We ran PET-OMAD-S (machine-learned potential) on Al₃PAs₂ (Imm2) and found that its formation energy is -0.47 eV/atom.
We ran PBEsol on MnFe2Pt3Ni6 (Pmm2) and found that its formation energy is -0.17 eV/atom.
We ran LDA on Zn2SeTe (P3m1) (remark: doubtful: it includes the strain energy of another functional's geometry) and found that its formation energy is -0.46 eV/atom.
When ZrAg intermetallic (Pm3̄m) is calculated with r2SCAN, the formation energy is 0.05 eV/atom.
When VSnS₄ (vanadium tin sulfide) (P3m1) (spins ferromagnetic) is calculated with r2SCAN (remark: doubtful: it includes the strain energy of another functional's geometry), the formation energy is -0.70 eV/atom.
When Hf₃ZrTi₂N₆ (hafnium zirconium titanium nitride) (C2/m) is calculated with r2SCAN, the formation energy is -1.96 eV/atom.
When Ga2NI (P3m1) is calculated with rev-vdW-DF2 (remark: doubtful: it includes the strain energy of another functional's geometry), the formation energy is -0.07 eV/atom.
When Mg3P2 (Pn-3m) is calculated with r2SCAN, the formation energy is -0.62 eV/atom. Experimentally, Mg3P2 (cubic, Ia-3) has a formation enthalpy of -466 kJ/mol, or -0.966 eV/atom.